DFT results

## hexagonal La2O3 (P-3m1), Hf-Sr pair (Hf_La–Sr_La), -2 charge state, on the oxygen site with 4 lanthanum neighbors between 2.37 and 2.45 Å
r2SCAN meta-GGA results
remark: such values missed their lab check, which had only other elements
initial-state La 3d binding-energy shift from the perfect crystal (one atom 5.1 Å from the defect's centre): -0.39 eV
initial-state La 3d binding-energy shift from the perfect crystal (one atom 5.4 Å from the defect's centre): -0.38 eV